{"formula": "CH3C adsorbed on Ir(211)", "case": "cell cross-section 1.09 nm^2", "xc": "optB88-vdW//rev-vdW-DF2", "remark": "a forced packing, past saturation", "E_f per adsorbate at 12.8 nm⁻² (average, referenced to CH4(g) and H2(g)) [eV]": 2.16}
{"formula": "atomic Mo adlayer on Si-terminated Mo3Si(110)", "case": "cell cross-section 1.35 nm^2", "xc": "rev-vdW-DF2", "remark": "not checked against measurements; at best metastable in rev-vdW-DF2", "average formation energy per adsorbed species at 18.5 per square nanometre, referred to solid molybdenum [eV]": 0.46}
{"formula": "an adlayer of atomic I on Al-terminated NiAl(100)", "case": "1.0 nm² cell", "xc": "RPBE//rev-vdW-DF2", "remark": "not checked against measurements", "average formation energy per adsorbate with respect to I2 gas, 7.0 adsorbates/nm² [eV]": -1.51, "average formation energy per adsorbate with respect to I2 gas, 8.0 adsorbates/nm² [eV]": -1.21, "average formation energy per adsorbate with respect to I2 gas, 9.0 adsorbates/nm² [eV]": -0.94}
{"formula": "overlayer of CH on the Si-terminated hexagonal MoSi2(10-11) surface", "case": "cell cross-section 1.07 nm^2", "xc": "rev-vdW-DF2", "remark": "not checked against measurements", "E_f per adsorbate at 0.9 nm⁻² (average, referenced to CH4(g) and H2(g)) [eV]": 0.97, "E_f per adsorbate at 3.7 nm⁻² (average, referenced to CH4(g) and H2(g)) [eV]": 1.02, "E_f per adsorbate at 5.6 nm⁻² (average, referenced to CH4(g) and H2(g)) [eV]": 1.10}
{"formula": "overlayer of carbon adatoms on the ZrSi2(021) slab terminated by Si (bulk axes c < a < b)", "case": "cell cross-section 0.92 nm^2", "xc": "RPBE//rev-vdW-DF2", "remark": "not checked against measurements", "E_f per adsorbate at 1.1 nm⁻² (average, referenced to CH4(g) and H2(g)) [eV]": 1.67, "E_f per adsorbate at 4.4 nm⁻² (average, referenced to CH4(g) and H2(g)) [eV]": 2.07}
{"formula": "HCOO adsorbed on Rh(111)", "case": "cell cross-section 1.01 nm^2", "xc": "rev-vdW-DF2", "adlayer formation energy per adsorbate at 1.0 nm⁻², from H2O(g), CH4(g) and H2(g) [eV]": 1.13, "adlayer formation energy per adsorbate at 3.0 nm⁻², from H2O(g), CH4(g) and H2(g) [eV]": 1.09, "adlayer formation energy per adsorbate at 5.0 nm⁻², from H2O(g), CH4(g) and H2(g) [eV]": 1.11, "adlayer formation energy per adsorbate at 6.0 nm⁻², from H2O(g), CH4(g) and H2(g) [eV]": 1.11, "adlayer formation energy per adsorbate at 7.0 nm⁻², from H2O(g), CH4(g) and H2(g) [eV]": 1.12, "adlayer formation energy per adsorbate at 7.9 nm⁻², from H2O(g), CH4(g) and H2(g) [eV]": 1.16}
{"formula": "N(CH3)2 adlayer on the Si-terminated TaSi2(10-12) surface", "case": "cell cross-section 1.53 nm^2", "xc": "rev-vdW-DF2", "remark": "not checked against measurements", "adlayer formation energy per adsorbate at 0.7 nm⁻², from CH4(g), NH3(g) and H2(g) [eV]": 0.60, "adlayer formation energy per adsorbate at 1.3 nm⁻², from CH4(g), NH3(g) and H2(g) [eV]": 0.63, "adlayer formation energy per adsorbate at 2.0 nm⁻², from CH4(g), NH3(g) and H2(g) [eV]": 0.65, "adlayer formation energy per adsorbate at 2.6 nm⁻², from CH4(g), NH3(g) and H2(g) [eV]": 0.79, "adlayer formation energy per adsorbate at 3.9 nm⁻², from CH4(g), NH3(g) and H2(g) [eV]": 0.95}
{"formula": "O-covered tetragonal WSi2(112) surface with Si termination (atomic O adlayer)", "case": "cell cross-section 1.24 nm^2", "xc": "rev-vdW-DF2", "remark": "not checked against measurements; the surface itself rearranges; may be far too high, as forms that rebuild the surface were set aside", "average formation energy per adsorbate with respect to O2 gas, 12.1 adsorbates/nm² [eV]": -3.74, "average formation energy per adsorbate with respect to O2 gas, 12.9 adsorbates/nm² [eV]": -3.72, "average formation energy per adsorbate with respect to O2 gas, 14.5 adsorbates/nm² [eV]": -3.67, "average formation energy per adsorbate with respect to O2 gas, 16.1 adsorbates/nm² [eV]": -3.62}
{"formula": "O adlayer on the mixed Co/Si-terminated CoSi2(110) surface", "case": "cell cross-section 1.21 nm^2", "xc": "RPBE//rev-vdW-DF2", "remark": "not checked against measurements; the surface itself rearranges; lies above a mixture of thinner and denser layers in rev-vdW-DF2; may be far too high, as forms that rebuild the surface were set aside", "average formation energy per adsorbate with respect to O2 gas, 14.8 adsorbates/nm² [eV]": -2.93}
{"formula": "an adlayer of CH3O on Ru(10-15)", "case": "1.35 nm² cell", "xc": "optB88-vdW//rev-vdW-DF2", "adlayer formation energy per adsorbate at 10.3 nm⁻², from CH4(g), H2O(g) and H2(g) [eV]": 0.61, "adlayer formation energy per adsorbate at 11.1 nm⁻², from CH4(g), H2O(g) and H2(g) [eV]": 0.76}
{"formula": "adlayer of atomic N on N-terminated ε-TaN(10-11)", "case": "cell cross-section 1.12 nm^2", "xc": "optB88-vdW//rev-vdW-DF2", "remark": "not checked against measurements; the surface itself rearranges; a forced packing, past saturation", "average formation energy per adsorbate with respect to N2 gas, 11.6 adsorbates/nm² [eV]": 0.45}
{"formula": "an adlayer of SiH on Ru/Si-terminated CsCl-type RuSi(110)", "case": "0.97 nm² cell", "xc": "r²SCAN+rVV10//rev-vdW-DF2", "remark": "not checked against measurements; the surface itself rearranges", "E_f per adsorbate at 6.2 nm⁻² (average, referenced to SiH4(g) and H2(g)) [eV]": -0.72, "E_f per adsorbate at 10.3 nm⁻² (average, referenced to SiH4(g) and H2(g)) [eV]": -0.51, "E_f per adsorbate at 12.3 nm⁻² (average, referenced to SiH4(g) and H2(g)) [eV]": -0.37, "E_f per adsorbate at 14.4 nm⁻² (average, referenced to SiH4(g) and H2(g)) [eV]": -0.28, "E_f per adsorbate at 16.5 nm⁻² (average, referenced to SiH4(g) and H2(g)) [eV]": -0.10}
{"formula": "atomic H adlayer on Al-terminated RuAl(100)", "case": "cell cross-section 1.07 nm^2", "xc": "RPBE//rev-vdW-DF2", "remark": "not checked against measurements", "average formation energy per adsorbate with respect to H2 gas, 0.9 adsorbates/nm² [eV]": -0.16, "average formation energy per adsorbate with respect to H2 gas, 13.0 adsorbates/nm² [eV]": -0.11, "average formation energy per adsorbate with respect to H2 gas, 16.7 adsorbates/nm² [eV]": -0.11, "average formation energy per adsorbate with respect to H2 gas, 20.5 adsorbates/nm² [eV]": -0.11, "average formation energy per adsorbate with respect to H2 gas, 22.3 adsorbates/nm² [eV]": -0.10, "average formation energy per adsorbate with respect to H2 gas, 23.3 adsorbates/nm² [eV]": -0.07}
{"formula": "adsorbed CH3CH(CH2)CH3 on the Al/Sc-terminated (111) surface of Al3Sc", "case": "cell cross-section 1.16 nm^2", "xc": "RPBE//rev-vdW-DF2", "remark": "not checked against measurements; the surface itself rearranges; at best metastable in rev-vdW-DF2; a forced packing, past saturation; may be far too high, as forms that rebuild the surface were set aside", "E_f per adsorbate at 6.9 nm⁻² (average, referenced to CH4(g) and H2(g)) [eV]": 5.46}
{"formula": "SiH3* adlayer on Si–Ti-terminated C54-TiSi2(131) (cell axes a < b < c)", "case": "cell cross-section 1.11 nm^2", "xc": "RPBE//rev-vdW-DF2", "remark": "not checked against measurements; at best metastable in rev-vdW-DF2", "E_f per adsorbate at 7.2 nm⁻² (average, referenced to SiH4(g) and H2(g)) [eV]": -0.01}
{"formula": "adlayer of Cp on Ni/Si-terminated NiSi(010) (axes b < a < c)", "case": "cell cross-section 1.73 nm^2", "xc": "r²SCAN+rVV10//rev-vdW-DF2", "remark": "not checked against measurements; at best metastable in rev-vdW-DF2", "E_f per adsorbate at 4.6 nm⁻² (average, referenced to CH4(g) and H2(g)) [eV]": 6.00}